Calculated properties

Task: estimate the DFT-PBEsol result for tetragonal SiS<sub>2</sub>.
Answer: VRH shear modulus G 19.41 GPa, Young's modulus (Voigt–Reuss–Hill average) 46.99 GPa, C11 54.58 GPa, C12 -3.38 GPa, C13 26.60 GPa and C33 48.32 GPa